[r²SCAN] Heusler Co2MnGa, neutral Ga-on-Co antisite (Ga_Co), 32-atom supercell: density of states within about 0.4 eV of the Fermi energy = 0.552 states/eV per atom, spin polarisation near the Fermi level = 20.28 %, M_tot per cell = 36.92 Bohr magnetons, maximum local spin moment = 2.942 Bohr magnetons
[GGA-PBEsol] full-Heusler Co2ZrGa(1 1 0) slab, 4.2 Å thick film: density of states within about 0.2 eV of the Fermi energy = 0.668 states/eV per atom, maximum local spin moment = 0.000 Bohr magnetons
[BLYP] TaRuO4 [Pmmm] (remark: doubtful: it includes the strain energy of another functional's geometry): formation enthalpy = -1.99 eV/atom
[DFT-LDA] TaNbS3Se [P3m1] (remark: doubtful): density of states within about 0.4 eV of the Fermi energy = 0.663 states/eV per atom
[GGA-PBEsol] Mn2CoO3(0 0 1) slab [Immm, No. 71], 4.5 Å thick film (remark: doubtful): density of states within about 0.2 eV of the Fermi energy = 0.735 states/eV per atom, spin polarisation near the Fermi level = -37.23 %
[GGA-PBEsol] ferroelectric LiTaO3(11-20) slab [R3c, No. 161], 10.4 Å thick film: ionization energy = 6.70 eV
[GGA-PBEsol] NbNO [C2/m]: formation enthalpy = -1.84 eV/atom
[GGA-PBEsol] CrTiZrN3 [Imm2], (010) surface, 8.8 Å film (remark: doubtful: it includes the strain energy of another functional's geometry): surface energy γ = 1.42 J/m^2
[rev-vdW-DF2] In3Se2S [Cm, No. 8], two-dimensional (2D) nanosheet, thickness of 2 layers: ionization energy = 5.83 eV
[r2SCAN+D3(BJ)] orthorhombic V2O5 [Pmmn, No. 59]: calculated VBM–CBM gap = 2.11 eV; vs measured: band gap = 2.2 eV
[AM05] CoNiBr4 [C2/m, No. 12]: maximum local spin moment = 2.407 Bohr magnetons
[HSE06@PBE] orthorhombic SrH2(0 0 1) slab, 18.0 Å thick film: electron affinity χ = 1.01 eV